Calculated properties

Compound, Case, Functional, Remark, Result
"Si(100)-(2×1), with one OH and one H on each dimer, and every OH on the same side of the row", "surface O atom (bonded to H and Si, and to B of the adsorbate; donating an H bond to O; level with the adsorbate-free surface's top heavy atom) beside intact adsorbed BMe3, coverage 0.85 per nm²", r²SCAN ΔSCF on r²SCAN+rVV10 geometries, "its lab check passed, but had no case like this; the surface is metastable, as it has a lower form", "O 1s BE (vs. E_vac of the adsorbate-free surface, one-point calibration to experiment) 537.14 eV"
hydroxylated (0001) surface of wurtzite ZnO with 5.6 bridging OH groups per nm², "surface O atom (bonded to 2 Zn, and to Sn of the adsorbate; 0.2 Å above the adsorbate-free surface's top heavy atom) beside the adsorbed product of the step O-H* + Sn(iPr)(NMe2)3 → O-Sn(iPr)(NMe2)2* + HNMe2, coverage 0.92 per nm²", HSE06 ΔSCF on r²SCAN+rVV10 geometries, "its lab check passed, but had no case like this; the slab has an unscreened polarization field; the slab's own field lowers the top's lines by roughly 0.2 eV against the substrate's; the product may have lower forms", "O 1s BE (vs. E_vac of the adsorbate-free surface, one-point calibration to experiment) 532.17 eV; O 1s BE shift from the substrate signal -0.94 eV"